First-principles data

According to DFT (r2SCAN), an O atom (bonded to 3 In; 3.42 Å from the defect) at an O vacancy (charge +2; the missing O was bonded to 1 In, 1 Ga and 1 Zn; nearest metals In at 2.5 Å, Zn at 2.7 Å, Ga at 2.8 Å, Zn at 3.0 Å and In at 3.1 Å) in a-InGaZnO4 (low density, 5.24 g/cc) (remark: such values missed their lab check; a learned potential made the glass) has a quadrupole coupling C_Q of ¹⁷O of -4.53 MHz and a field-gradient asymmetry η of 0.47.